{"compound": "an adatom of Se on free-standing monolayer 2H-MoS2", "method": "hybrid DFT (HSE06)", "ground-state charge for electron chemical potential at midgap [e]": 0.00, "only thermodynamically stable charge state [e]": 0.00}